First-principles data

[PBEsol] Cu5Si [Cmmm]: softest optical mode frequency at q = 0 (negative if unstable) = 144.0 cm-1
[PET-MAD-S 1.6 (machine-learned potential)] Zr2BTe [P63/mmc]: softest optical mode frequency at q = 0 (negative if unstable) = 88.38 cm-1
[MACE-MPA-0 (machine-learned potential)] Ti6Nb4CoPd [I4/mmm], +1% biaxial strain in the (110) plane: softest optical mode frequency at q = 0 (negative if unstable) = 70.68 cm-1
[MACE-MPA-0 (machine-learned potential)] HfTaNbC2 [Imm2], (001) in-plane biaxial strain of +2%, no out-of-plane cell relaxation: softest optical mode frequency at q = 0 (negative if unstable) = 99.59 cm-1
[PET-MAD-S 1.6 (machine-learned potential)] PbZn4S4Te [R3m]: softest optical mode frequency at q = 0 (negative if unstable) = 13.05 cm-1
[HSE06+D3(BJ)] CuC2NH2Br [P-1]: softest optical mode frequency at q = 0 (negative if unstable) = 46.20 cm-1
[PET-MAD-S 1.6 (machine-learned potential)] Sn2GeSi2 [R-3m], (0001) plane strained biaxially by +1.6%: softest optical mode frequency at q = 0 (negative if unstable) = 33.00 cm-1
[PBEsol] SrC2 (strontium carbide) [C2/m]: softest optical mode frequency at q = 0 (negative if unstable) = 59.53 cm-1, mean electronic dielectric constant ε_∞ = 3.703, direction-averaged n(0) = 1.924
[PET-OMAD-S (machine-learned potential)] CuAl2-type In2Cu: softest optical mode frequency at q = 0 (negative if unstable) = 68.90 cm-1
[LDA] SrCaPCl [P3m1]: softest optical mode frequency at q = 0 (negative if unstable) = 110.4 cm-1
[r²SCAN+D3(BJ)] SnPtS2TeSe [C2/m]: softest optical mode frequency at q = 0 (negative if unstable) = 69.28 cm-1
[BEEF-vdW] HfCo3B [Pm-3m]: softest optical mode frequency at q = 0 (negative if unstable) = 123.6 cm-1
[rVV10] InAlP2 [I-42d], (001) in-plane biaxial strain of +3%, no out-of-plane cell relaxation: softest optical mode frequency at q = 0 (negative if unstable) = 83.53 cm-1
[rVV10] BiInS3 [Cmc21]: softest optical mode frequency at q = 0 (negative if unstable) = 24.96 cm-1
[PBEsol] Mo3HfCN3 [P4mm]: softest optical mode frequency at q = 0 (negative if unstable) = -219.2 cm-1
[HSE06] LaAu4 [I4/mmm]: softest optical mode frequency at q = 0 (negative if unstable) = 15.04 cm-1
[HISS] Ba2GeO4 (barium orthogermanate) [I4/mmm]: softest optical mode frequency at q = 0 (negative if unstable) = 107.8 cm-1
[SevenNet-l3i5 (machine-learned potential)] Ag3Si2 [R-3m]: softest optical mode frequency at q = 0 (negative if unstable) = 30.92 cm-1
[r²SCAN] AlB4N5 [I-4]: softest optical mode frequency at q = 0 (negative if unstable) = 466.0 cm-1, mean phonon thermal conductivity κ_ph at a temperature of 300 K = 172.9 W m-1 K-1, κ_L perpendicular to c at 300 K = 173.2 W m-1 K-1, c-axis phonon thermal conductivity κ_ph at T = 300 K = 172.2 W m-1 K-1, average κ_L at 300 K (isotopically pure) = 188.1 W m-1 K-1
[SevenNet-l3i5 (machine-learned potential)] LaBiSc2O6 [R3]: softest optical mode frequency at q = 0 (negative if unstable) = 101.8 cm-1
[PBEsol+D3] Cs2MgPbS4 [I-42m]: softest optical mode frequency at q = 0 (negative if unstable) = 56.66 cm-1
[rVV10] Zn2SiGeSe6 [R3], +1.5% strain along [0001], no Poisson relaxation: softest optical mode frequency at q = 0 (negative if unstable) = 58.63 cm-1
[vdW-DF3-opt1] HfSeH2 [R3m], (0001) in-plane biaxial strain of -2.25%, no out-of-plane cell relaxation: softest optical mode frequency at q = 0 (negative if unstable) = 176.6 cm-1
[r²SCAN] Ni6AgSb [P-6m2]: softest optical mode frequency at q = 0 (negative if unstable) = 88.90 cm-1